First-principles data

Calculations on Ca3AgSn2 (space group P4/mmm) with r2SCAN+SOC yield a heat of formation of -0.56 eV atom⁻¹.
Calculations on SrPt<sub>3</sub>Al<sub>2</sub> (space group P6/mmm) with SCAN yield a heat of formation of -1.29 eV atom⁻¹.
With LDA, we obtain for K<sub>6</sub>O<sub>2</sub>S (space group P-31m) a heat of formation of -1.21 eV atom⁻¹.
Calculations on CdZn3SeTeS2 (space group Amm2) with PBEsol yield a heat of formation of -0.61 eV atom⁻¹.
Calculations on Cs<sub>2</sub>Rb<sub>2</sub>Br<sub>3</sub>I (space group Cmmm) with AM05 yield a heat of formation of -1.95 eV atom⁻¹.
With SevenNet-l3i5 (machine-learned potential), we obtain for MgLa2Y (space group P4mm) a heat of formation of -0.05 eV atom⁻¹.
With LDA, we obtain for Hf<sub>3</sub>TiN<sub>4</sub> (space group Cmmm) a heat of formation of -2.19 eV atom⁻¹.
Calculations on cubic Ca2ScRuO6 (space group Fm-3m) with r2SCAN (remark: not the ground state) yield a heat of formation of -2.65 eV atom⁻¹.
Calculations on LaAlGa2 (space group P-3m1) with r2SCAN yield a heat of formation of -0.56 eV atom⁻¹.
Calculations on Sr4PbTe5 (space group I4/m) with r2SCAN+rVV10 (remark: doubtful: it includes the strain energy of another functional's geometry) yield a heat of formation of -1.72 eV atom⁻¹.
With SevenNet-l3i5 (machine-learned potential), we obtain for Ca<sub>2</sub>Al<sub>2</sub>O<sub>5</sub> (space group Fmmm) a heat of formation of -3.01 eV atom⁻¹. Experimentally, Ca2Al2O5 (phase not stated) has a formation enthalpy of -707 kcal/mol (298 K).
Calculations on Ag4SrP2 (space group R-3m) with r2SCAN+SOC yield a heat of formation of -0.34 eV atom⁻¹.
With AM05, we obtain for Mg3Y6CuNi2 (space group Cmmm) (remark: doubtful: it includes the strain energy of another functional's geometry) a heat of formation of -0.19 eV atom⁻¹.
Calculations on NbSi<sub>5</sub>C<sub>6</sub> (space group P3m1) with PBEsol yield a heat of formation of -0.12 eV atom⁻¹.
With PBEsol, we obtain for HfYB<sub>4</sub> (space group Pmmm) a heat of formation of -0.84 eV atom⁻¹.
Calculations on ScBr<sub>2</sub>Cl (space group P1) with rVV10 yield a heat of formation of -2.13 eV atom⁻¹.